{"formula": "La2Pd4P3", "sg": "I-4m2", "xc": "hybrid DFT (HSE06)", "calculated Eg [eV]": 0.00}
{"formula": "Sc2C", "sg": "P-3m1", "xc": "DFT (r2SCAN)", "electronic density of states near the Fermi level (within about 0.2 eV) [states/eV per atom]": 0.776, "average electron speed at the Fermi level [10⁵ m/s]": 2.203}
{"formula": "(11-20)-oriented NiCu5 surface", "sg": "P-3m1", "case": "6.3 Å film", "xc": "r²SCAN+rVV10", "WF [eV]": 4.50}
{"formula": "Ti2Pd5", "sg": "C2/c", "case": "(001) surface, 10.6 Å film", "xc": "DFT (PBEsol)", "electronic density of states near the Fermi level (within about 0.2 eV) [states/eV per atom]": 0.730}
{"formula": "Ta5GaB2", "sg": "Fmmm", "xc": "DFT (r2SCAN)", "lattice parameter along the a axis [Å]": 8.849, "unit cell dimension b [Å]": 8.849, "lattice parameter c [Å]": 11.65}
{"formula": "SrRh2Ga2", "sg": "I4/mmm", "case": "neutral vacancy on the Sr sublattice (V_Sr), 25-atom cell, from the pure elements", "xc": "PET-OMat-S (machine-learned potential)", "defect formation energy [eV]": 3.51}
{"formula": "TiAl2", "sg": "Pmmn", "case": "(100) surface, 4.6 Å film", "xc": "DFT (r2SCAN)", "mean nearest-neighbour distance [Å]": 2.738, "extent of the slab's atomic coordinates along the surface normal [Å]": 2.944, "closest atom–atom distance [Å]": 2.715}
{"formula": "Co2Ni2GeSi3", "sg": "Pm", "case": "Fe substituting for Co (10-fold site), 1 in 8", "xc": "BEEF-vdW", "electronic density of states near the Fermi level (within about 0.4 eV) [states/eV per atom]": 0.371, "spin polarization near the Fermi level [%]": -4.76, "net spin magnetisation per cell [μ_B]": 0.920, "largest local spin magnetic moment μ_spin [μ_B]": 0.669}
{"formula": "Ca2AuCu", "sg": "P4/mmm", "case": "neutral Ca vacancy, 32-atom cell, from the pure elements", "xc": "DFT (PBEsol)", "defect formation energy [eV]": 2.07}
{"formula": "ordered Hf1.5Ti0.5Pd", "sg": "P4mm", "case": "neutral vacancy on the Pd sublattice (V_Pd) (8-fold site), 24-atom cell", "xc": "DFT (r2SCAN)", "mean radial shift ⟨Δr⟩ of the defect's first neighbours (negative if inward) [Å]": -0.040, "largest atomic shift in the host crystal [Å]": 0.056}
{"formula": "(10-10)-oriented FrSnAs surface", "sg": "P63mc", "case": "7.3 Å film", "xc": "BEEF-vdW", "calculated Eg [eV]": 0.29}
{"formula": "(101)-oriented Zr5Mo surface", "sg": "P4/mmm", "case": "12.7 Å film", "xc": "r²SCAN+SOC", "calculated Eg [eV]": 0.00}
{"formula": "Ti4O5", "sg": "I4/m", "case": "In substituting for Ti, 1 in 16", "xc": "SG4", "remark": "doubtful: it includes the strain energy of another functional's geometry", "ΔE_sub [eV]": 5.30}
{"formula": "Fr2ZnSe2", "sg": "Ibam", "case": "neutral vacancy on the Se sublattice (V_Se), 30-atom cell, from the pure elements", "xc": "DFT (PBEsol)", "defect formation energy [eV]": 3.25}
{"formula": "NbW3Se7Te", "sg": "P3m1", "xc": "GFN1-xTB (tight binding)", "electronic density of states near the Fermi level (within about 0.4 eV) [states/eV per atom]": 0.359}
{"formula": "TiPdCuIn", "sg": "F-43m", "case": "neutral antisite In on the Cu sublattice (In_Cu), 32-atom cell", "xc": "r²SCAN+SOC", "electronic density of states near the Fermi level (within about 0.4 eV) [states/eV per atom]": 0.420}